We ran PBEsol with ACBN0's U's on AgZn2InS4 (space group I-42m) and found that its mean U of the most electronegative anion's p shell by ACBN0 is 3.1 eV.
We ran PBEsol with ACBN0's U's on Ba2CaMoO6 (space group Fm-3m) and found that its mean U of the most electronegative anion's p shell by ACBN0 is 7.4 eV.